compound; system; functional; remark; bond distance R(C–H) [Å]; bond distance R(C–S) [Å]; vertical distance above the highest heavy atom of the adsorbate-free surface [Å]
clean Ru(0001); "C atom (in CH3O2S; bonded to 3 H and S) of reacted MeSO3H (split into CH3O2S (on Ru) and OH (on Ru)), at a coverage of 0.99/nm²"; r2SCAN+rVV10; other products may be lower; 1.09; 1.78; 3.6